Simulation summary

TiHf₂NbO₈ (No. 47), neutral V_Hf (site 1 of 2), 36-atom host supercell
functional: DFT (LDA)
average outward displacement of the defect's nearest neighbors: 0.180 Å
largest atomic shift in the host crystal: 0.236 Å

TaWMo2S8 (P-6m2), neutral S vacancy (site 4 of 4), 36-atom cell
functional: PBE+D3(BJ)
average outward displacement of the defect's nearest neighbors: 0.029 Å
largest atomic shift in the host crystal: 0.032 Å

Ge3Si3N8 (C2), neutral Ge vacancy (site 1 of 2), 28-atom cell
functional: DFT-PBEsol
average outward displacement of the defect's nearest neighbors: -0.001 Å
largest atomic shift in the host crystal: 0.093 Å

Hf₂GaSb₃ (No. 115), neutral V_Hf, 24-atom host supercell
functional: DFT-r2SCAN
average outward displacement of the defect's nearest neighbors: -0.090 Å
largest atomic shift in the host crystal: 0.522 Å

In₂Ga₃AlN₆ (No. 156), neutral V_Ga (site 1 of 3), 36-atom host supercell
functional: DFT-r2SCAN
average outward displacement of the defect's nearest neighbors: 0.258 Å
largest atomic shift in the host crystal: 0.355 Å

MgZn₃O₄ (No. 160), neutral Mg_Zn (site 1 of 3), 32-atom host supercell
functional: DFT-PBE
average outward displacement of the defect's nearest neighbors: -0.018 Å
largest atomic shift in the host crystal: 0.034 Å

CsRb3H4 (Pm-3m), neutral Cs-on-Rb antisite, 32-atom cell
functional: DFT-PBEsol
average outward displacement of the defect's nearest neighbors: 0.079 Å
largest atomic shift in the host crystal: 0.080 Å

InGaAsSb (No. 156), neutral Ga_Sb, 36-atom host supercell
functional: DFT-PBEsol
average outward displacement of the defect's nearest neighbors: -0.152 Å
largest atomic shift in the host crystal: 0.185 Å

InGa₃N₄ (No. 156), neutral V_N (site 2 of 4), 32-atom host supercell
functional: DFT-r2SCAN
average outward displacement of the defect's nearest neighbors: -0.043 Å
largest atomic shift in the host crystal: 0.159 Å

spinel ZnGa₂O₄ (No. 227), neutral V_Zn, 28-atom host supercell
functional: DFT-PBE
average outward displacement of the defect's nearest neighbors: 0.121 Å
largest atomic shift in the host crystal: 0.126 Å

tetragonal WSi₂ (No. 139), neutral Si_W, 27-atom host supercell
functional: DFT-PBEsol
average outward displacement of the defect's nearest neighbors: 0.027 Å
largest atomic shift in the host crystal: 0.043 Å

Lu₂IrAgBi₂ (No. 160), neutral V_Ir, 24-atom host supercell
functional: DFT-PBEsol
average outward displacement of the defect's nearest neighbors: -0.043 Å
largest atomic shift in the host crystal: 0.163 Å

WTi3C4 (R-3m), neutral C vacancy (next to 3 Ti and 3 W), 32-atom cell
functional: DFT-PBEsol
average outward displacement of the defect's nearest neighbors: 0.056 Å
largest atomic shift in the host crystal: 0.062 Å

antifluorite Ir₂P, neutral V_Ir, 24-atom host supercell
functional: DFT-r2SCAN
average outward displacement of the defect's nearest neighbors: 0.007 Å
largest atomic shift in the host crystal: 0.055 Å

Li₂TaNbO₆ (No. 146), neutral Li_Nb, 40-atom host supercell
functional: DFT-PBE
average outward displacement of the defect's nearest neighbors: 0.116 Å
largest atomic shift in the host crystal: 0.263 Å

SnSi₂Ge₃ (No. 156), neutral Sn_Ge (next to 1 Si and 3 Sn), 24-atom host supercell
functional: DFT-PBEsol
average outward displacement of the defect's nearest neighbors: 0.124 Å
largest atomic shift in the host crystal: 0.181 Å

4H-SiC, neutral V_C (site 2 of 2), biaxially strained by -0.75% in the (0001) plane, cell of 32 atoms
functional: DFT-PBE
average outward displacement of the defect's nearest neighbors: -0.004 Å
largest atomic shift in the host crystal: 0.070 Å

Cd₂HgSeTe₂ (No. 156), neutral Hg_Se, 24-atom host supercell
functional: DFT-PBEsol
average outward displacement of the defect's nearest neighbors: 0.155 Å
largest atomic shift in the host crystal: 0.302 Å

GaAlAsSb (No. 160), neutral V_Al, 28-atom host supercell
functional: DFT-PBE
average outward displacement of the defect's nearest neighbors: -0.356 Å
largest atomic shift in the host crystal: 0.405 Å

In₄Ga₃AlN₈ (No. 81), neutral V_N (next to 1 Al, 2 Ga and 1 In), 32-atom host supercell
functional: DFT-PBEsol
average outward displacement of the defect's nearest neighbors: 0.022 Å
largest atomic shift in the host crystal: 0.314 Å

half-Heusler YPtSb, neutral V_Pt, 48-atom host supercell
functional: DFT-PBE
average outward displacement of the defect's nearest neighbors: -0.072 Å
largest atomic shift in the host crystal: 0.172 Å

WSTe (No. 187), neutral V_S, 24-atom host supercell
functional: PBE+D3(BJ)
average outward displacement of the defect's nearest neighbors: -0.019 Å
largest atomic shift in the host crystal: 0.041 Å

AlNb₂ (No. 194), neutral Al_Nb (11-fold site), 36-atom host supercell
functional: DFT-PBEsol
average outward displacement of the defect's nearest neighbors: -0.028 Å
largest atomic shift in the host crystal: 0.044 Å

SnGe₃Si₂N₈ (No. 6), neutral V_N (site 2 of 8), 28-atom host supercell
functional: DFT-PBEsol
average outward displacement of the defect's nearest neighbors: -0.104 Å
largest atomic shift in the host crystal: 0.536 Å